Calculated properties

crystal  symmetry  system  theory  remark  result  measured
cubic TiBaO3  Pm-3m, cubic  uniaxially strained by +1.5% along [001]  DFT-PBE  -  effective mass of electrons 0.59 m0  unstrained TiBaO3 (phase not stated): electron mass = 10 m_e (smallest effective mass, slightly oxygen-deficient)
tetragonal Ni3Co2Fe5  P4/mmm, tetragonal  strained +3.38% in shear between [001] and [110]  DFT-PBEsol  -  DOS within ~0.2 eV of E_F 0.944 states/eV per atom; spin polarization near the Fermi level -30.64 %; highest spin moment of any atom 2.546 μ_B; energy difference ΔE with respect to the unstrained lattice 5.061 meV atom⁻¹; shear stress τ 4.389 GPa  -
orthorhombic SnSi3CGe3  Amm2, orthorhombic  uniaxially strained by -1% along [010]  PET-OMat-S (machine-learned potential)  -  volume 19.2 Å3/atom  -
ordered W0.5Mo0.5Te2  -  freestanding sheet, ε_biax = +0.8% in plane  DFT-PBE  without LO-TO splitting  ω_max(Γ) 276 cm-1  -